Simulation summary

According to PBEsol, an isolated W adatom on W(110) with in-surface Cr at a concentration of 1/4 ML (remark: the added element's arrangement is assumed) has a distance to the nearest Cr atom (at its lowest site) of 2.25 Å, a height above the clean surface's outermost atom (at its lowest site) of 1.67 Å, a Bader charge (at its lowest site) of -0.20 e and a magnitude of its Hirshfeld spin moment (at its lowest site) of 0.00 μB.